Q: What does r2SCAN+rVV10 give for Ba2PtGa [R3m]?
A: The density of electronic states at ε$_F$ is 0.80 per eV per atom.

Q: What does r2SCAN+rVV10 give for BaTe5 [Cmmm]?
A: The density of electronic states at ε$_F$ is 0.48 per eV per atom.

Q: What does r²SCAN give for YPd$_4$In$_8$ [I4/mmm, no. 139]?
A: The density of electronic states at ε$_F$ is 0.31 per eV per atom.

Task: estimate the r²SCAN result for Au$_5$Ga$_2$Ge$_2$ [C2/m, no. 12].
Answer: density of electronic states at ε$_F$ 0.37 per eV per atom

Task: estimate the r²SCAN result for Ni$_3$CuZn$_2$ [P4/mmm, no. 123].
Answer: density of electronic states at ε$_F$ 0.38 per eV per atom

Q: What does r²SCAN give for Sr$_2$Ni$_3$PtGe$_4$ [P$\bar{4}$m2, no. 115]?
A: The density of electronic states at ε$_F$ is 0.52 per eV per atom.

Task: estimate the r²SCAN result for Rh$_3$PtSn$_2$ [Pmc2$_1$, no. 26].
Answer: density of electronic states at ε$_F$ 0.59 per eV per atom

Q: What does r²SCAN give for Y$_4$RuGe$_8$ [Pmm2, no. 25]?
A: The density of electronic states at ε$_F$ is 0.50 per eV per atom.

Task: estimate the r²SCAN result for Ta3Ru2Pt [Pmma].
Answer: density of electronic states at ε$_F$ 0.73 per eV per atom

Task: estimate the r²SCAN result for MgPdIn2 [Cmcm].
Answer: density of electronic states at ε$_F$ 0.29 per eV per atom

Q: What does r²SCAN give for HfZrPd [P4/nmm, no. 129]?
A: The density of electronic states at ε$_F$ is 0.60 per eV per atom.

Task: estimate the r²SCAN result for CoIn6Sn2 [P-62m].
Answer: density of electronic states at ε$_F$ 0.39 per eV per atom